Computed values

HISS predicts that the O interstitial at the SiO2/Si0.5Ge0.5(001) interface (Si0.5Ge0.5 strained to Si) (0.8 Å deep in Si0.5Ge0.5 from interface 2, bonded to 2 Si in the 0 charge state and to 2 Si in the -2 state) (remark: one site in one model; one charge is only metastable; its rebonding leaves an atom further out short of a bond; not converged with the cell's size; its depth differs with its charge; the same calculation in HSE06 missed its lab check) has a 0/-1 trap level above the Si0.5Ge0.5 valence band edge of 3.04 eV and a 0/-2 trap level above the Si0.5Ge0.5 valence band edge of 2.06 eV.